Simulation summary

When Sc transport along the Σ11 (113)/[1-10] symmetric tilt grain boundary in face-centred cubic Rh is calculated with DFT-PBEsol (remark: the same calculation in r2SCAN missed its lab check), the substitutional scandium energy relative to the most stable scandium state there is 0.00 eV and the energy of substitutional Sc paired with an Rh-site vacancy, relative to the lowest-energy Sc state there is 0.90 eV.